{"formula": "AuGeSe3", "sg": "C2/m, no. 12", "xc": "r²SCAN+rVV10", "shear modulus G [GPa]": 11.3, "E-modulus [GPa]": 30.0, "lateral contraction ratio ν": 0.33, "volumetric mass density [g/cc]": 6.66, "bulk modulus [GPa]": 24.7, "Ranganathan–Ostoja-Starzewski anisotropy index": 3.9}
{"formula": "GdYS3", "sg": "Pnma, no. 62", "xc": "DFT (r2SCAN)", "mean combined spin moment of each Gd atom and the polarization it induces [μ_B]": 7}
{"formula": "TaO2", "sg": "I41/amd", "xc": "DFT (r2SCAN)", "L* (CIELAB colour)": 86, "a*": -10, "colour coordinate b*": 27, "chroma (C*ab)": 29}
{"formula": "V5Si3", "sg": "I4/mcm", "xc": "DFT (r2SCAN)", "Re εr at 633 nm wavelength": 0.71, "imaginary permittivity ε″ at 633 nm": 21}
{"formula": "LaPd6Ga4", "sg": "P-6m2, no. 187", "xc": "DFT (r2SCAN)", "NN Pd–Ga separation [Å]": 2.53, "NN La–Pd separation [Å]": 3.22}
{"formula": "ScMnSi2", "sg": "Pbam, no. 55", "xc": "DFT (r2SCAN)", "PDOS(EF) of scandium 3d orbitals per eV per atom of Sc": 0.34, "PDOS(EF) of manganese 3d orbitals per eV per atom of Mn": 0.50, "PDOS(EF) of silicon 3p orbitals per eV per atom of Si": 0.10}
{"formula": "Co2WAl", "sg": "P4/mmm, no. 123", "xc": "DFT (r2SCAN)", "PDOS(EF) of cobalt 3d orbitals per eV per atom of Co": 0.28, "PDOS(EF) of tungsten 5d orbitals per eV per atom of W": 0.44, "PDOS(EF) of aluminum 3p orbitals per eV per atom of Al": 0.072}
{"formula": "ZrRuSn", "sg": "P-62m", "xc": "DFT (r2SCAN)", "avg. Bader charge (Zr) [e]": 1.54, "avg. Bader charge (Ru) [e]": -1.36, "avg. Bader charge (Sn) [e]": -0.17}
{"formula": "LiCr2VO6", "sg": "R3, no. 146", "xc": "r²SCAN+U", "in-plane (ab) electron effective mass [mₑ]": 21, "electron m* (∥ c) [mₑ]": 6.0}
{"formula": "Cs3Cd2Br2Cl5", "sg": "I4/mmm, no. 139", "xc": "r²SCAN+rVV10", "NN Cd–Cl separation [Å]": 2.63, "NN Cd–Br separation [Å]": 2.71, "NN Cs–Cl separation [Å]": 3.55}
{"formula": "FeRuSi2", "sg": "Pmma, no. 51", "xc": "DFT (r2SCAN)", "electronic density of states at the Fermi level N(EF) [per eV per atom]": 0.12}
{"formula": "FeBPO4(OH)2", "sg": "P3221, no. 154", "xc": "r²SCAN+U", "NN H–O separation [Å]": 0.97, "NN B–O separation [Å]": 1.45, "NN P–O separation [Å]": 1.52, "NN Fe–O separation [Å]": 2.09}
{"formula": "C10H12IN3O6S", "sg": "P21/m, no. 11", "xc": "r²SCAN+rVV10", "avg. Bader charge (C) [e]": 0.34, "avg. Bader charge (H) [e]": 0.42, "avg. Bader charge (O) [e]": -1.34, "avg. Bader charge (N) [e]": -1.35, "avg. Bader charge (S) [e]": 3.44, "avg. Bader charge (I) [e]": 0.17}
{"formula": "WCoPt6", "sg": "C2/m, no. 12", "xc": "DFT (r2SCAN)", "plasma energy ħω_p [eV]": 3.80, "RMS Fermi velocity [×10⁵ m/s]": 3.74, "resistivity–mean free path product (ρλ) [×10⁻¹⁶ Ω m²]": 13.9, "plasma frequency along the direction where it is lowest [eV]": 3.41, "plasma frequency along the direction where it is highest [eV]": 4.39, "product of bulk resistivity and mean free path (ρ0λ) along the optimal axis [×10⁻¹⁶ Ω m²]": 11.1}
{"formula": "Li4ReO5", "sg": "P-1, no. 2", "xc": "DFT (r2SCAN)", "volume per atom [Å³/atom]": 8.8}
{"formula": "Y2Ru5Al9", "sg": "I4/mmm, no. 139", "case": "Mössbauer signal from 99Ru nuclei", "xc": "DFT (r2SCAN)", "mean IS (vs. metallic Ru) [mm/s]": -0.41}